{"compound": "amorphous InGaZnO₄ with a surface OH concentration of 6.9 per nm²", "system": "reaction O-H* + TiCl4 → O-TiCl3* + HCl (first ligand exchange), 1.16 nm² cell", "method": "RPBE//r²SCAN+rVV10", "remark": "not checked against measurements; one patch of a glass that a learned potential made; other bonds change too", "energy of reaction between isolated reactants and isolated products [eV]": 0.23, "E_rxn with the gaseous product still adsorbed, relative to the separated reactants [eV]": 0.73, "energy required to desorb the gaseous product [eV]": -0.50}
{"compound": "OH-terminated α-cristobalite SiO₂(101) (4.9 single silanols/nm²)", "system": "etch step (*NH)3SiF + H(g) → (*NH)2SiHF + *NH• (H• breaking the Si-N back bond, from the Si side; NH in place of three of the site's O neighbours), 1.63 nm² cell", "method": "rev-vdW-DF2//r²SCAN+rVV10", "remark": "not checked against measurements", "pre-reaction adsorption energy, negative for a bound state [eV]": -0.08, "energy of reaction at the most stable site found, referenced to the separated reactants [eV]": 0.91}
{"compound": "gas-phase dissociative ionization e⁻ + RuMeCl3 → RuCl3⁺ + CH3 + 2 e⁻", "method": "CCSD(T)//ωB97X-D3(BJ)", "remark": "not checked against measurements; some of this molecule's thresholds have a large triples correction; a ground state's spin is unsure", "reaction threshold energy from thermochemistry at 0 K [eV]": 11.57}
{"compound": "clean Si(001)-2×1", "system": "band of the wag of AsH2 bonded to Si (one mode per cell) at the reacting site after the step AsH3(g) → AsH2* + H* (at the two atoms of one dimer (bare Si and bare Ge)), 2.4 nm² cell", "method": "PBEsol", "remark": "not checked against measurements; the product may have lower forms", "IR intensity per cell with the field normal to the surface [km/mol]": 3.7}
{"compound": "clean (111) surface of aluminum", "system": "Mo atom (in Cl2MoO; bonded to O and 2 Cl, and to 3 Al of the surface) of the adsorbed product of the step MoO2Cl2 → MoOCl2* + O*, coverage 0.91 per nm²", "method": "PBEsol ΔSCF on r²SCAN+rVV10 geometries", "remark": "its lab check passed, but had no case like this; its calibration, in a metal, may not carry over; the product may have lower forms; about the mean of a spin-split line; less sure for a transition metal in a compound", "Mo 3d5/2 BE (vs. EF, one-point calibration to experiment) [eV]": 228.18}
{"compound": "hydroxylated m-HfO₂(-111) (2.3 terminal OH and 2.3 μ-OH per nm²)", "system": "band of the symmetric C-O stretch of O bonded to C and Hf (mixed with the C-C stretch of C bonded to C and two O; skeletal bend at C bonded to C and two O; one mode per cell) at the reacting site after the step OH* + CF3COOH → O2CCF3* + H2O, 1.3 nm² cell", "method": "PBEsol", "remark": "such values missed their lab check in r2SCAN+rVV10; the product may have lower forms", "harmonic frequency [1/cm]": 1429}
{"compound": "gaseous TeOF3⁺", "system": "triplet, cation of: trifluorooxotellurium", "method": "ωB97M-V//ωB97X-D3(BJ)", "remark": "a ground state's spin is unsure", "E(singlet) − E(triplet) [eV]": 0.01}
{"compound": "F-transfer step from adsorbed SiHF₂ to the Mo(110) surface, SiHF₂* → SiHF* + F*", "method": "harmonic transition-state theory on r²SCAN+rVV10//rev-vdW-DF2", "remark": "the same calculation in rev-vdW-DF2 missed its lab check on barriers", "log₁₀ of the forward rate constant kf (s⁻¹) at 200 °C": 7.4, "log₁₀ of the forward rate constant kf (s⁻¹) at 300 °C": 8.3, "log₁₀ of the forward rate constant kf (s⁻¹) at 400 °C": 9.0, "log10(k_rev/s⁻¹) at 300 °C, per site at unit coverages": 6.0}
{"compound": "β-Si3N4", "space_group": "P63/m", "system": "interstitial Ta, in its lowest form at each charge", "method": "HSE06", "remark": "the supercell may bias an open shell's anisotropy; not checked against measurements", "thermodynamic transition level ε(+2/+1) relative to the valence band maximum at a hydrostatic volumetric strain of -1.5% [eV]": 3.120, "thermodynamic transition level ε(+2/+1) relative to the valence band maximum at a hydrostatic volumetric strain of +1.5% [eV]": 3.125, "(+2/+1) charge transition level above the VBM at -2% biaxial strain in the (001) plane [eV]": 2.940, "(+2/+1) charge transition level above the VBM at +2% biaxial strain in the (001) plane [eV]": 3.285, "thermodynamic transition level (+2/+1) relative to the valence band maximum, uniaxial stress along [100] giving -1% strain, energetically preferred orientation [eV]": 3.059, "thermodynamic transition level (+2/+1) relative to the valence band maximum, uniaxial stress along [100] giving +1% strain, energetically preferred orientation [eV]": 3.094}
{"compound": "an adlayer of CH3O on Ru(0001)", "system": "1.02 nm² cell", "method": "r²SCAN+rVV10//rev-vdW-DF2", "coverage-dependent average formation energy per adsorbate, θ = 8.8 nm⁻², relative to CH₄, H₂O and H₂ in the gas phase [eV]": 0.68, "coverage-dependent average formation energy per adsorbate, θ = 9.8 nm⁻², relative to CH₄, H₂O and H₂ in the gas phase [eV]": 0.79, "coverage-dependent average formation energy per adsorbate, θ = 10.8 nm⁻², relative to CH₄, H₂O and H₂ in the gas phase [eV]": 0.97, "coverage-dependent average formation energy per adsorbate, θ = 11.8 nm⁻², relative to CH₄, H₂O and H₂ in the gas phase [eV]": 1.12}
{"compound": "polar orthorhombic (Pca2_1) Hf₀.₅Zr₀.₅O₂, Y on 6.25% of cation sites, compensating O vacancies on 1.56% of O sites, uncompensated O vacancies on 1.56% of O sites", "system": "stress-free, one quasi-random Hf15Zr15Y2O62 cell, single domain, axis 1 the long one and 3 along the polarization as counted from fluorite", "method": "PBEsol", "remark": "not checked against measurements", "elastic modulus C44 [GPa]": 79, "elastic modulus C55 [GPa]": 76, "elastic modulus C66 [GPa]": 112}
{"compound": "wurtzite-type ZnO(10-10), clean surface", "system": "reaction Zn* + 2 HCl(g) + 2 CO(g) → Zn vacancy holding 2 H + ZnCl2(CO)2(g) at a top Zn atom (originally bonded to 3 O), 1.34 nm² cell", "method": "HSE06-D3(BJ)//r²SCAN+rVV10", "remark": "not checked against measurements", "energy change of the overall reaction per etched atom [eV]": -1.56}
{"compound": "amorphous In-Ga-Zn oxide (In:Ga:Zn = 2:1:1)", "system": "Zn atom (bonded to 3 O and 1 H; to 4 O without the defect; 2.20 Å from the defect) at an O vacancy holding two H (charge 0; as two H on metals; the missing O was bonded to 2 In and 2 Zn; nearest metals Zn at 2.0 Å, In at 2.1 Å, In at 2.2 Å, Zn at 2.5 Å and Zn at 3.4 Å)", "method": "HSE06 on r²SCAN geometries", "remark": "such values missed their lab check; a learned potential made the glass", "QCC C_Q for Zn-67 [MHz]": 53.8}
{"compound": "(111) face of bare rhodium", "system": "ordered monolayer of the thiol C4H10S (R-SH → RS* + ½ H2, R = butyl), 4.6 molecules per nm², 2 per cell", "method": "optB88-vdW on rev-vdW-DF2 geometries", "remark": "not checked against measurements", "grafting energy per molecule from the vapour onto the ungrafted surface (favourable when negative) [eV]": -2.27}
{"compound": "Si2N2O", "space_group": "Cmc21", "system": "vacancy of Si, net spin 0 μB at charge -2 and 1 μB at charge -3, in a metastable form at charge -2", "method": "HSE06", "remark": "a lower electronic state was found; the carrier changes its orbital on the way; one vibration describes it poorly; from an extrapolated curve; such barriers missed their lab check, and real ones can be far lower", "classical e⁻ capture barrier (CCD curve crossing, q_initial = -2) [eV]": 0.09}
{"compound": "the aqueous oxidation of the Si-Si bond of SiF-Si at a corner of a ten-atom cage cut from silicon and capped with H, as on a (111) face (a cluster model of silicon) by HO2⁻", "system": "3 further explicit waters, etchant at 1 mol/L, multistep oxidation", "method": "ωB97M-V/C-PCM//B3LYP-D4", "remark": "this method missed its lab check", "ΔG‡ at 25 °C (maximum rise in G from the reactants or any prior on- or off-path minimum) [kJ mol⁻¹]": 67.6, "log10(k_Eyring/s⁻¹) per bond at 25 °C with 1 mol/L etchant": 1.0}
{"compound": "Pt3Si", "space_group": "Pnma", "system": "r2SCAN structure, axes c < a < b", "method": "PBEsol + Boltzmann transport with a constant mean free path", "remark": "not checked against measurements", "orbital MR (B ⊥ I, Bλ = 100 T nm, three-axis average) [%]": 4.4, "orbital MR (B ⊥ I, Bλ = 1000 T nm, three-axis average) [%]": 98, "relative resistivity change from orbital motion in a longitudinal magnetic field, averaged over three axes at Bℓ = 100 T nm [%]": 2.7, "relative resistivity change from orbital motion in a longitudinal magnetic field, averaged over three axes at Bℓ = 1000 T nm [%]": 40}
{"compound": "clean (110) surface of tungsten", "system": "N atom (in C8H23HfN4; bonded to 2 C and Hf) of reacted Hf(NMe2)4 (split into C8H23HfN4 (on W) and H (on W)), coverage 0.88 per nm²", "method": "r²SCAN ΔSCF on r²SCAN+rVV10 geometries", "remark": "not checked against measurements; other products may be lower; the hole is probably overscreened in this small cell; a charge-transfer final state, so the main line may lie higher", "binding-energy shift ΔEB of the N 1s level from that of N bound to 2 C and Hf in gaseous Hf[N(CH3)2]4 after addition of the adsorbate-free surface's work function φ [eV]": 0.14, "final-state (screening) part of the N 1s shift (relative to N bonded to 2 C and Hf in gaseous Hf(NMe2)4, after adding the adsorbate-free surface's work function) [eV]": -1.57}
{"compound": "4-formula-unit perovskite SrTiO₃ cell containing 1 Y and 1 Ta in place of Ti atoms", "system": "lowest arrangement found, stress-free, space group P1, pseudocubic axes a ≤ b ≤ c, single domain at 0 K and fixed strain", "method": "LDA", "remark": "the same calculation in r2SCAN+rVV10 missed its lab check; the cell is polar, so this may be a frozen ferroelectric's response; omits the quantum motion that keeps real SrTiO3 non-polar", "mean static dielectric constant ε0": 52.0, "static dielectric tensor component εaa": 84.8, "zero-frequency dielectric constant for E ∥ b": 34.9, "c-axis static dielectric constant": 36.2}
{"compound": "gaseous Nb(OMe)", "system": "name: methoxoniobium", "method": "ωB97M-V without VV10//ωB97X-D3(BJ)", "remark": "not checked against measurements", "rotationally averaged electronic polarisability in the static limit [Å^3]": 15.7}